Computed values

4H-germanium, +2% strain applied along the [0001] axis | DFT (LDA) | calculated band gap 0.00 eV
WRu6Ti5 (Cmmm), on the lattice of WRu6Al5 | DFT-HSE06 | calculated band gap 0.00 eV
TiTaNbN3 (P3m1) | DFT-PBEsol | calculated band gap 0.00 eV
WPd2Ag (P4/mmm), at 16 GPa | DFT-HSE06 | calculated band gap 0.00 eV
CaZrN2 (P4/nmm) | DFT-HSE06 | calculated band gap 2.59 eV
SbGa3N2P2 (P3m1), in the SbAl3N2P2 lattice | DFT-PBEsol | calculated band gap 0.00 eV
Ba3CoC4 (C2/m) | DFT-PBEsol | calculated band gap 0.00 eV
LiSr2AuO4 (P4/mmm) | DFT (LDA) | calculated band gap 1.28 eV